DFT results

compound  system  theory  remark  ΔEB(Ga 1s, initial state) with respect to the pristine-film Ga average [eV]  Ga 1s binding energy shift without final-state effects, relative to the same atom in the absence of the defect [eV]
non-crystalline InGaZnO4  Ga atom (bonded to 4 O; 2.65 Å from the defect) at interstitial H (charge +1; as a hydroxyl; nearest metals Zn at 2.3 Å, Ga at 2.5 Å, Zn at 2.6 Å, Ga at 2.7 Å and Zn at 3.4 Å)  r2SCAN  not checked against measurements; a learned potential made the glass; without the cell's charged background, about 0.2 eV higher per unit of positive charge; with the core hole its sign may differ  0.04  0.24